[r2SCAN] CaLa2ZrO6 (P21/c, No. 14), (010) slab (remark: on (010), nearest to O): barrier to splitting gaseous H2 in r2SCAN = 0.06 eV, barrier to splitting adsorbed H2 in r2SCAN = 0.20 eV, transition-state energy for splitting H2 in r2SCAN = 0.06 eV
[r2SCAN] LaAlSi (I41md, No. 109), (112) slab (remark: on the Si side of (112), nearest to La and Si): barrier to splitting gaseous H2 in r2SCAN = 0.06 eV, barrier to splitting adsorbed H2 in r2SCAN = 0.21 eV, transition-state energy for splitting H2 in r2SCAN = 0.06 eV
[r2SCAN] Ba3Fe3N5 (P-1), (100) surface (remark: on (100), next to Ba and Fe): barrier to splitting gaseous H2 in r2SCAN = 0.83 eV
[r2SCAN] NiCu4Zn (Cmmm), (131) surface (remark: on (131), with the saddle 0.42 eV below the gas): barrier to splitting gaseous H2 in r2SCAN = 0 eV
[r2SCAN] Li2Mg5Ti3O5N3F2 (P4/mmm, No. 123), (001) slab (remark: on the MgO side of (001), next to Mg): barrier to splitting gaseous H2 in r2SCAN = 2.14 eV, transition-state energy for splitting H2 in r2SCAN = 2.14 eV, energy of H2's fragments side by side in r2SCAN = 1.91 eV
[r2SCAN] Pd6Ge2Te (P-62c), (10-12) surface (remark: on (10−12), next to Pd): barrier to splitting gaseous H2 in r2SCAN = 0 eV, barrier to splitting adsorbed H2 in r2SCAN = 0.29 eV, transition-state energy for splitting H2 in r2SCAN = 0.00 eV, energy of H2's fragments side by side in r2SCAN = -0.13 eV
[r2SCAN] Co3GeAs2 (Pnma, No. 62), (011) slab (remark: on (011), nearest to Co): barrier to splitting gaseous H2 in r2SCAN = 0.08 eV
[r2SCAN] AgAlS2 (silver aluminum sulfide) (Pna21, No. 33), (010) slab (remark: on (010), next to Al and S): barrier to splitting gaseous H2 in r2SCAN = 0.95 eV, barrier to splitting adsorbed H2 in r2SCAN = 1.04 eV, transition-state energy for splitting H2 in r2SCAN = 0.95 eV, energy of H2's fragments side by side in r2SCAN = 0.01 eV
[r2SCAN] TaGeSb (P4/nmm), (001) surface (remark: on (001), next to Sb and Ta): barrier to splitting gaseous H2 in r2SCAN = 0.85 eV, transition-state energy for splitting H2 in r2SCAN = 0.85 eV, energy of H2's fragments side by side in r2SCAN = 0.54 eV
[r2SCAN] Ca2Hf3O8 (C2/m, No. 12), (31-1) slab (remark: on (31−1), next to Hf and O): barrier to splitting gaseous H2 in r2SCAN = 0.51 eV, barrier to splitting adsorbed H2 in r2SCAN = 0.67 eV, transition-state energy for splitting H2 in r2SCAN = 0.51 eV, energy of H2's fragments side by side in r2SCAN = 0.11 eV
[r2SCAN] Mn2Pt2Cu3 (C2/m, No. 12), (31-1) slab (remark: on (31−1), next to Mn): barrier to splitting gaseous H2 in r2SCAN = 0.48 eV, transition-state energy for splitting H2 in r2SCAN = 0.48 eV
[r2SCAN] KNi2CoO4 (Cmmm, No. 65), (021) slab (remark: on (021), next to K, Ni and O): barrier to splitting gaseous H2 in r2SCAN = 0.05 eV, barrier to splitting adsorbed H2 in r2SCAN = 0.13 eV, transition-state energy for splitting H2 in r2SCAN = 0.05 eV